At the EAM (force field) level, Pd₂Co₅Fe [P3m1] shows an isotropic shear modulus μ (Hill approximation) of 55.49 GPa, a Hill-averaged Young's modulus of 150.3 GPa, an elastic stiffness constant C11 of 247.9 GPa, an elastic stiffness constant C12 of 153.4 GPa, an elastic stiffness constant C13 of 114.5 GPa and an elastic stiffness constant C33 of 288.4 GPa. According to MACE-MPA-0 (machine-learned potential), NbSi₆C₇ [R3m] has an isotropic shear modulus μ (Hill approximation) of 128.7 GPa, a Hill-averaged Young's modulus of 319.0 GPa, an elastic stiffness constant C11 of 390.1 GPa, an elastic stiffness constant C12 of 126.4 GPa, an elastic stiffness constant C13 of 90.86 GPa and an elastic stiffness constant C33 of 436.8 GPa. According to PET-OMat-S (machine-learned potential), Pd₉PtFe₂ [P4/mmm] has an isotropic shear modulus μ (Hill approximation) of 60.85 GPa, a Hill-averaged Young's modulus of 160.8 GPa, an elastic stiffness constant C11 of 196.3 GPa, an elastic stiffness constant C12 of 129.2 GPa, an elastic stiffness constant C13 of 125.5 GPa and an elastic stiffness constant C33 of 197.9 GPa. According to PET-OMat-S (machine-learned potential), CrMo₄Zr₃N₈ [P3m1] has an isotropic shear modulus μ (Hill approximation) of 142.4 GPa, a Hill-averaged Young's modulus of 362.0 GPa, an elastic stiffness constant C11 of 383.4 GPa, an elastic stiffness constant C12 of 135.5 GPa, an elastic stiffness constant C13 of 215.4 GPa and an elastic stiffness constant C33 of 550.6 GPa. At the MACE-MPA-0 (machine-learned potential) level, ZrHf₄C₄N [R3m] shows an isotropic shear modulus μ (Hill approximation) of 194.1 GPa, a Hill-averaged Young's modulus of 473.0 GPa, an elastic stiffness constant C11 of 541.3 GPa, an elastic stiffness constant C12 of 152.8 GPa, an elastic stiffness constant C13 of 152.9 GPa and an elastic stiffness constant C33 of 518.6 GPa. At the GFN1-xTB (tight binding) level, Zr2S3Se [P3m1] (remark: doubtful: it relaxed to a cell whose proportions differ from the given one's by over 8%) shows an isotropic shear modulus μ (Hill approximation) of 17.51 GPa, a Hill-averaged Young's modulus of 47.20 GPa, an elastic stiffness constant C11 of 109.7 GPa, an elastic stiffness constant C12 of 51.15 GPa and an elastic stiffness constant C13 of 23.31 GPa. According to SevenNet-l3i5 (machine-learned potential), TaTi₂LaO₈ [I4̄m2] has an isotropic shear modulus μ (Hill approximation) of 27.97 GPa, a Hill-averaged Young's modulus of 79.14 GPa, an elastic stiffness constant C11 of 262.7 GPa, an elastic stiffness constant C12 of 70.04 GPa, an elastic stiffness constant C13 of 103.5 GPa and an elastic stiffness constant C33 of 331.4 GPa. At the MACE-MPA-0 (machine-learned potential) level, Zr₂PbBaO₆ [Pmm2] shows an isotropic shear modulus μ (Hill approximation) of 64.73 GPa, a Hill-averaged Young's modulus of 167.8 GPa, a Voigt-Reuss-Hill Poisson ratio ν_VRH of 0.296, an aggregate compressional wave velocity VP of 5.758 km s⁻¹, an isotropic aggregate VS of 3.099 km s⁻¹ and a ΘD (elastic) of 414.5 K.